Calculated properties

hybrid DFT (HSE06) gives Cd₃SnSSe₃ in Cm (at the lattice parameters of Pb₃SnSSe₃) a theoretical smallest direct gap of 1.368 eV.
DFT (r2SCAN) gives Pd₃Ag₂Cu₂ in C2/m an atomic volume of 14.6 Å^3/atom.
HSE06+BSE predicts that SrZrTeO₆ in P312 (pressure: 9 GPa) has an Eb (lowest direct exciton) of 0.638 eV, a reflectance (589 nm) of 11.13 % and a refractive index n (λ = 589 nm) of 2.002.
DFT (PBEsol) gives ordered Rb₂Al₂.₅In₀.₅ in Imm2 (under biaxial strain of -1% in the (001) plane) an atomic volume of 31.8 Å^3/atom.
DFT (PBEsol) gives TiPt2Al in P4/mmm (-2% biaxial strain in the (001) plane) a lowest Γ-point phonon frequency excluding acoustic modes (imaginary reported as negative) of 78.89 cm^-1.
DFT (r2SCAN) predicts that Ti3IrPt2Si3 in P3m1 has a crystal density of 8.765 g/cm³, an average nearest-neighbor distance of 2.512 Å, a lattice constant a of 4.067 Å, a lattice constant c of 10.72 Å and an average nearest-neighbor distance at the 8-coordinate Ir site of 2.582 Å.
MEAM (force field) gives Co₃Pt in I4/mmm a bulk elastic modulus of 212 GPa.
rev-vdW-DF2 predicts that TeAs2 in P-3m1 (+0.75% uniaxial strain along [1-100]) has an atomic volume of 25.1 Å^3/atom.